Density, by material and method

Bi2Ge3Te6 (R3m)
- measured: 7.15 g/cm³ (directly measured density)
- calculated, rev-vdW-DF2: 6.893 g/cm³
- calculated, r²SCAN+rVV10: 6.93 g/cm³
- calculated, vdW-DF-cx: 7.12 g/cm³
- calculated, optB86b-vdW: 6.93 g/cm³
- calculated, r²SCAN+D4: 6.82 g/cm³

RbInAs2O7 (P-1)
- measured: 4.47 g/cm³ (triclinic, single crystal, calculated from unit cell, X-ray)
- calculated, r²SCAN: 4.42 g/cm³

TmP (Fm-3m)
- measured: 7.669 g/cm³ (X-ray)
- calculated, GGA-PBEsol: 7.84 g/cm³
- calculated, r²SCAN: 7.66 g/cm³
- calculated, GGA-PBE: 7.64 g/cm³

Pb2Bi2S5 (Pnma)
- measured: 6.5 g/cm³ (cosalite, printed as specific gravity)
- measured: 6.76 g/cm³ (cosalite)
- measured: 7.12 g/cm³ (cosalite, calculated from unit cell, X-ray)
- measured: 7.17 g/cm³ (cosalite, calculated from lattice parameters)
- calculated, r²SCAN+rVV10: 7.08 g/cm³

diamond-cubic Ge
- measured: 5.33 g/cm³ (300 K, intrinsic)
- measured: 5.323 g/cm³ (at STP)
- calculated, DFT-LDA: 5.418 g/cm³
- calculated, r²SCAN: 5.28 g/cm³
- calculated, HSE: 5.26 g/cm³
- calculated, GGA-PBEsol: 5.281 g/cm³
- calculated, r²SCAN+rVV10: 5.34 g/cm³
- calculated, GGA-PBE: 5.046 g/cm³
- calculated, HSEsol: 5.4 g/cm³
- calculated, r²SCANh: 5.33 g/cm³

TiO2(B)
- measured: 3.73 g/cm³ (TiO2(B), monoclinic)
- calculated, r²SCANh: 3.75 g/cm³
- calculated, r²SCAN+U+rVV10: 3.72 g/cm³
- calculated, GGA-PBEsol: 3.737 g/cm³
- calculated, GGA-PBE: 3.629 g/cm³
- calculated, r²SCAN+rVV10: 3.74 g/cm³
- calculated, DFT-LDA: 3.828 g/cm³
- calculated, r²SCAN: 3.72 g/cm³
- calculated, HSE: 3.75 g/cm³

51R-SiC (R3m)
- measured: 3.218 g/cm³ (51R, 300 K)
- calculated, GGA-PBE: 3.172 g/cm³
- calculated, GGA-PBEsol: 3.221 g/cm³
- calculated, r²SCAN: 3.222 g/cm³

Rh2Ge (Pnma)
- measured: 11.2 g/cm³ (PbCl2 type, X-ray)
- measured: 11.4 g/cm³ (PbCl2 type, pycnometry)
- measured: 11 g/cm³
- calculated, r²SCAN: 11.08 g/cm³
- calculated, r²SCANh: 11.21 g/cm³
- calculated, OFR2: 11.21 g/cm³
- calculated, GGA-PBE: 10.82 g/cm³

ThTi2O6 (C2/c)
- measured: 6.462 g/cm³ (α, single crystal, from lattice constants, X-ray)
- calculated, HSE: 6.48 g/cm³
- calculated, GGA-PBE: 6.32 g/cm³
- calculated, r²SCAN: 6.43 g/cm³

ottemannite (Sn2S3) (Pnma)
- measured: 4.806 g/cm³ (ottemannite, calculated from X-ray cell)
- measured: 4.87 g/cm³ (ottemannite, synthetic)
- calculated, r²SCAN: 4.45 g/cm³
- calculated, GGA-PBE: 4.33 g/cm³
- calculated, HSE: 4.375 g/cm³

Sn21O6(OH)14Cl16 (R32)
- measured: 4.42 g/cm³
- calculated, r²SCAN: 4.34 g/cm³

Na2ZnGe2Se6 (I4/mcm)
- measured: 4.303 g/cm³ (tetragonal, X-ray density)
- calculated, r²SCAN+rVV10: 4.32 g/cm³